{"formula": "C21H12Cl2N2O3", "sg": "P-1", "xc": "r²SCAN+rVV10", "formation enthalpy [eV per atom]": -0.11}